Within WC, CdGa2O4 (cadmium gallate) (R3m) (remark: doubtful) is found to have a harmonic average of the effective mass of holes over crystal directions of 2.518 m₀.
Within PBE+D3(BJ), a 2D sheet of SnSSe (C2/m) (1 layer) is found to have a harmonic average of the effective mass of holes over crystal directions of 0.498 m₀.